Crystal & Symmetry & System & Functional & Remark & Electron affinity [eV] \\
\hline
AgInTe2 & I-42d & (110) surface, 4.6 Å film & DFT (PBEsol) & - & 4.0 \\
monoclinic bismuth disulfide & C2/m & (001) face, 13.2 Å film & DFT (PBE) & - & 3.9 \\
monoclinic WMo$_{2}$S$_{6}$ & Cm & two-dimensional structure, 1 layer & PBE+D3(BJ) & - & 4.1 \\
monoclinic SnGe$_{2}$STe$_{2}$ & Cm & (010) face, 6.3 Å film & DFT (LDA) & - & 4.4 \\
CaBGeP & - & slab model of the (100) surface, about 8 Å thick (on the ordered crystal's own axes), with Zr for the outermost Ge & DFT (PBEsol) & - & 3.0 \\
stannite Cu2CdGeSe4 & I-42m & (100) surface, 14.3 Å film & hybrid DFT (HSE06) & - & 4.7 \\
CoCl2 & P-3m1 & sheet, 3 layers & rev-vdW-DF2 & - & 6.3 \\
monoclinic Cd$_{2}$Hg$_{3}$ZnTe$_{6}$ & Cm & (010) face, 13.5 Å film & DFT (LDA) & - & 4.4 \\
CsCNS & - & slab model of the (100) surface, about 8 Å thick, with Se for the outermost S & HSE06@PBE & - & 1.3 \\
InGa$_{5}$Se$_{3}$S$_{3}$ & - & two-dimensional structure & DFT (PBEsol) & doubtful & 3.9 \\
GeSi5 & I-4m2 & (100) surface, 5.8 Å film, hydrogen-capped & DFT (r2SCAN) & - & 3.2 \\
rhombohedral Sc$_{3}$AlN$_{4}$ & R$\bar{3}$m & (11$\bar{2}$0) face, 7.8 Å film & DFT (PBE) & - & 3.1 \\
tetragonal protactinium diantimonide & P4/nmm & (100) face, 8.6 Å film & DFT (PBEsol) & - & 4.3 \\
trigonal In$_{3}$As$_{2}$Sb & P3m1 & (11$\bar{2}$0) face, 6.6 Å film & DFT (PBEsol) & - & 4.5 \\
monoclinic CoAuAs$_{2}$S$_{2}$ & P2$_{1}$ & (100) face, 5.9 Å film & DFT (PBEsol) & - & 4.6 \\
orthorhombic GeSiO$_{4}$ & Cmmm & (010) face, 9.2 Å film & HSE06@PBE & - & 5.1 \\